Formula  Symmetry  Case  Method  Formation enthalpy [eV]
Zr5CN4  R-3m  neutral Zr monovacancy (VZr) (site 1 of 3), relative to the pure elements, supercell of 30 atoms  SevenNet-0 (machine-learned potential)  3.27